DFT results

Compound & Symmetry & System & Functional & Remark & Result \\
\hline
SnPtS4 & C2/m & -1.5% uniaxial strain along [001] & PET-OMat-S+D3(BJ) (machine-learned potential) & - & energy relative to the unstrained cell 1.891 meV/atom; uniaxial stress, positive in tension -1.934 GPa \\
monoclinic KBiZr₂O₆ & C2/m, No. 12 & +1.5% biaxial strain in the (010) plane & r2SCAN & - & energy relative to the unstrained cell 4.118 meV/atom; mean in-plane stress, positive in tension 2.416 GPa \\
orthorhombic TiTaSiGe & Pmmn, No. 59 & +1.2% biaxial strain in the (100) plane & MACE-MPA-0 (machine-learned potential) & - & energy relative to the unstrained cell 2.936 meV/atom; mean in-plane stress, positive in tension 2.432 GPa \\
Cu2SnS3 & Cm & +2% uniaxial strain along [100], other dimensions held & SevenNet-l3i5 (machine-learned potential) & - & energy relative to the unstrained cell 2.375 meV/atom; uniaxial stress, positive in tension 1.825 GPa \\
tetragonal ScCu₂InS₄ & I4̄, No. 82 & -0.75% biaxial strain in the (100) plane & MACE-MPA-0 (machine-learned potential) & - & energy relative to the unstrained cell 0.335 meV/atom; mean in-plane stress, positive in tension -0.333 GPa \\
orthorhombic In₂AlP₂Sb & Imm2, No. 44 & -1% biaxial strain in the (001) plane & PBEsol & - & energy relative to the unstrained cell 1.672 meV/atom; mean in-plane stress, positive in tension -0.903 GPa \\
tetragonal BaTiGe & P4/nmm, No. 129 & -0.8% biaxial strain in the (001) plane & SevenNet-l3i5 (machine-learned potential) & - & energy relative to the unstrained cell 0.617 meV/atom; mean in-plane stress, positive in tension -0.405 GPa \\
orthorhombic Cu₈SbAs₃ & Amm2, No. 38 & +1% biaxial strain in the (010) plane, other dimensions held & PET-OMAD-S (machine-learned potential) & - & energy relative to the unstrained cell 2.308 meV/atom; mean in-plane stress, positive in tension 2.502 GPa \\
orthorhombic GaAlNP & Pmc2₁, No. 26 & +1.5% biaxial strain in the (001) plane & RPBE+D3 & - & energy relative to the unstrained cell 5.286 meV/atom; mean in-plane stress, positive in tension 3.566 GPa \\
Au3CuSn4 & C2/m & +2% biaxial strain in the (001) plane, other dimensions held & SevenNet-0 (machine-learned potential) & - & energy relative to the unstrained cell 7.635 meV/atom; mean in-plane stress, positive in tension 2.562 GPa \\
monoclinic SnSi₅ & P2₁/m, No. 11 & +1% biaxial strain in the (001) plane & LDA & - & energy relative to the unstrained cell 2.329 meV/atom; mean in-plane stress, positive in tension 1.744 GPa \\
trigonal GaAl₂N₃ & P3m1, No. 156 & +1% biaxial strain in the (11-20) plane & PBEsol & - & energy relative to the unstrained cell 2.821 meV/atom; mean in-plane stress, positive in tension 4.279 GPa \\
wurtzite HgTe & P6₃mc, No. 186 & +1.5% biaxial strain in the (11-20) plane & Stillinger-Weber (force field) & - & energy relative to the unstrained cell 2.905 meV/atom; mean in-plane stress, positive in tension 0.919 GPa \\
monoclinic In₂GaAlO₆ & Cm, No. 8 & -3% uniaxial strain along [010], other dimensions held & MACE-MPA-0+D3(BJ) (machine-learned potential) & - & energy relative to the unstrained cell 9.208 meV/atom; uniaxial stress, positive in tension -8.725 GPa \\
tetragonal Ba₂PbSn₃O₉ & P4/mmm, No. 123 & +1% uniaxial strain along [100] & r2SCAN & - & energy relative to the unstrained cell 0.932 meV/atom; uniaxial stress, positive in tension 2.372 GPa \\
rhombohedral Li₂TaNbO₆ & R3, No. 146 & +2.4% biaxial strain in the (0001) plane & PET-MAD-S 1.6 (machine-learned potential) & - & energy relative to the unstrained cell 12.70 meV/atom; mean in-plane stress, positive in tension 7.447 GPa \\
SnMgO2 & - & sheet, +3% uniaxial strain along a shortest lattice vector & PET-OMat-S+D3(BJ) (machine-learned potential) & - & energy relative to the unstrained cell 4.073 meV/atom; uniaxial stress, positive in tension 1.126 N/m \\
ilmenite-type LiAsO3 & R-3 & +1.6% biaxial strain in the (0001) plane, other dimensions held & PET-OMAD-S (machine-learned potential) & - & energy relative to the unstrained cell 5.919 meV/atom; mean in-plane stress, positive in tension 5.926 GPa \\
Ga3AlP2As2 & Cm & -0.75% uniaxial strain along [001] & PBE & - & energy relative to the unstrained cell 0.453 meV/atom; uniaxial stress, positive in tension -0.873 GPa \\
In5AlP4As2 & P3m1 & -1% biaxial strain in the (0001) plane & r2SCAN & - & energy relative to the unstrained cell 2.364 meV/atom; mean in-plane stress, positive in tension -1.497 GPa \\
rhombohedral GeSi₇C₈ & R3m, No. 160 & +1.6% biaxial strain in the (0001) plane & PET-OMat-S (machine-learned potential) & - & energy relative to the unstrained cell 8.954 meV/atom; mean in-plane stress, positive in tension 8.127 GPa \\
WMoS2Te2 & P-6m2 & -1% uniaxial strain along [0001] & PET-OMAD-S+D3(BJ) (machine-learned potential) & - & energy relative to the unstrained cell 0.638 meV/atom; uniaxial stress, positive in tension -1.102 GPa \\
cubic GaN & - & +2.4% biaxial strain in the (001) plane, other dimensions held & GFN1-xTB (tight binding) & - & energy relative to the unstrained cell 9.674 meV/atom; mean in-plane stress, positive in tension 4.711 GPa \\
trigonal Cd₄SSeTe₂ & P3m1, No. 156 & -0.75% biaxial strain in the (0001) plane & PBE & - & energy relative to the unstrained cell 0.907 meV/atom; mean in-plane stress, positive in tension -0.542 GPa \\
1T-HfSe₂ & P3̄m1, No. 164 & +3% biaxial strain in the (0001) plane & LDA & - & energy relative to the unstrained cell 18.99 meV/atom; mean in-plane stress, positive in tension 4.143 GPa \\
InN & - & -1.2% biaxial strain in the (0001) plane & PBEsol & - & energy relative to the unstrained cell 3.766 meV/atom; mean in-plane stress, positive in tension -3.120 GPa \\
orthorhombic HfO₂ & Pca2₁, No. 29 & +1.5% biaxial strain in the (001) plane & CHGNet 0.3.0 (machine-learned potential) & - & energy relative to the unstrained cell 4.588 meV/atom; mean in-plane stress, positive in tension 4.146 GPa \\
Li3Al2Bi2 & C2/m & -1% biaxial strain in the (010) plane & SevenNet-l3i5 (machine-learned potential) & - & energy relative to the unstrained cell 0.982 meV/atom; mean in-plane stress, positive in tension -0.636 GPa \\
Hf₃TiSSe₇ & - & freestanding sheet, +2% biaxial strain in its plane & PET-MAD-S 1.6 (machine-learned potential) & - & energy relative to the unstrained cell 7.819 meV/atom; mean in-plane stress, positive in tension 1.505 N/m \\
GeSc₂Te₄ & - & freestanding sheet, +1.6% uniaxial strain along a shortest lattice vector & PET-OMat-S (machine-learned potential) & - & energy relative to the unstrained cell 1.317 meV/atom; uniaxial stress, positive in tension 1.208 N/m \\
monoclinic V₃CrO₈ & C2/m, No. 12 & +3% biaxial strain in the (100) plane & PBE & doubtful & energy relative to the unstrained cell 16.07 meV/atom \\
hexagonal TiO₂ & P6₂22, No. 180 & +1.5% shear strain between [1-100] and [11-20] & GFN1-xTB (tight binding) & - & energy relative to the unstrained cell 0.229 meV/atom; shear stress 0.286 GPa \\